MACE-MPA-0 (machine-learned potential) gives hexagonal TiMo3Ru4 [P-6m2, hexagonal] a formation energy of 0.01 eV/atom.
DFT-HSE06 predicts that hexagonal AgCuSn [P-6m2, hexagonal] has a formation energy of 0.11 eV/atom.
SevenNet-l3i5 (machine-learned potential) predicts that orthorhombic ordered Zr0.5Ti0.5Si [Amm2, orthorhombic] has a formation energy of -0.83 eV/atom.
mBEEF predicts that tetragonal Lu2ZrInO [P4/mmm, tetragonal] has a formation energy of -1.34 eV/atom.
DFT-PBEsol gives monoclinic CsRbK2I4 [P2/m, monoclinic] a formation energy of -1.65 eV/atom.
r2SCAN+SOC predicts that tetragonal Zr4AgZn3 [P4/mmm, tetragonal] has a formation energy of -0.24 eV/atom.
optB88-vdW predicts that tetragonal Sc2FePd [P4/mmm, tetragonal] has a formation energy of -0.62 eV/atom.
PET-OMAD-S (machine-learned potential) gives rhombohedral GaAlPAs [R3m, rhombohedral] a formation energy of -0.41 eV/atom.
DFT-PBEsol predicts that cubic SnRuGe [F-43m, cubic] has a formation energy of 0.00 eV/atom.
MS-PBEl predicts that InPO4 [F-43m] has a formation energy of -1.86 eV/atom.
DFT-PBEsol gives tetragonal Mo2Ni [I4/mcm, tetragonal] a formation energy of 0.05 eV/atom.
PET-OMat-S (machine-learned potential) gives orthorhombic MgHg3Se2Te2 [Cmm2, orthorhombic] a formation energy of -0.38 eV/atom.
DFT-HSE06 gives tetragonal VWGe2Si2 [P4mm, tetragonal] (remark: doubtful: it includes the strain energy of another functional's geometry) a formation energy of -0.22 eV/atom.
DFT-r2SCAN gives orthorhombic RhPt3 [Pmmm, orthorhombic] a formation energy of -0.01 eV/atom.
SCAN+rVV10 gives monoclinic YBiO4 [P2/c, monoclinic] (remark: doubtful: it includes the strain energy of another functional's geometry) a formation energy of -2.26 eV/atom.
DFT-PBEsol gives Ba2CaSnSeS3 [Pm] a formation energy of -1.68 eV/atom.